{"formula": "TlMn3AlO8", "sg": "Cm", "xc": "hybrid DFT (HSE06)", "calculated Eg (direct) [eV]": 1.90}
{"formula": "Rh2NbAl", "sg": "Fm-3m", "xc": "DFT (PBE)", "density [g cm⁻³]": 8.91, "cohesive energy per atom [eV atom⁻¹]": 6.10, "electronic DOS g(EF) [per eV per atom]": 1.40}
{"formula": "Sr2Mn(PO4)(P2O7)", "sg": "P21/c", "xc": "r2SCAN+U", "formation energy from the elements [eV atom⁻¹]": -2.85}
{"formula": "CsNa2Zn3Sb3", "sg": "P-6m2", "xc": "HSEsol", "magnetic moment per atom [μB/atom]": 0.00}
{"formula": "LiAcZrO4", "sg": "P4/nmm", "xc": "DFT (PBEsol)", "atomic volume [Å³ per atom]": 14.1}
{"formula": "Sc9Ir4Ge", "sg": "P63/mmc", "xc": "DFT (r2SCAN)", "atomic volume [Å³ per atom]": 19.6}
{"formula": "HB3O5", "sg": "P21/c", "xc": "DFT (r2SCAN)", "calculated energy band gap [eV]": 7.38}
{"formula": "ReF6", "sg": "R-3m", "xc": "r2SCAN+rVV10", "density [g cm⁻³]": 4.03, "formation energy with respect to competing phases [meV per atom]": 42, "cohesive energy per atom [eV atom⁻¹]": 4.22, "measured": "ReF6 (cubic, Im-3m): density 4.06 g/cm³ (crystalline solid)"}
{"formula": "YCu4Sn", "sg": "F-43m", "xc": "DFT (r2SCAN)", "density [g cm⁻³]": 8.15, "formation energy with respect to competing phases [meV per atom]": 139, "cohesive energy per atom [eV atom⁻¹]": 4.02, "electronic DOS g(EF) [per eV per atom]": 0.58}
{"formula": "Sm2Ir2Cd", "sg": "P4/mbm", "xc": "DFT (r2SCAN)", "remark": "4f moments left out", "magnetic moment per atom [μB/atom]": 0.00}
{"formula": "EuSiF6", "sg": "P42/mcm", "xc": "DFT (r2SCAN)", "density [g cm⁻³]": 4.84, "formation energy with respect to competing phases [meV per atom]": 30, "cohesive energy per atom [eV atom⁻¹]": 5.23}
{"formula": "PtThO", "sg": "I41/amd", "xc": "hybrid DFT (HSE06)", "calculated energy band gap [eV]": 0.00}
{"formula": "Zr2Ge2N5", "sg": "P-3m1", "xc": "DFT (r2SCAN)", "atomic volume [Å³ per atom]": 12.2}
{"formula": "Ni2Sb3Te", "sg": "P21", "xc": "DFT (r2SCAN)", "atomic volume [Å³ per atom]": 20.8}
{"formula": "N2S3Cl2", "sg": "P21", "xc": "r2SCAN+D4", "atomic volume [Å³ per atom]": 21.4}
{"formula": "LiBaLaWO6", "sg": "P1", "xc": "hybrid DFT (HSE06)", "formation energy from the elements [eV atom⁻¹]": -2.78}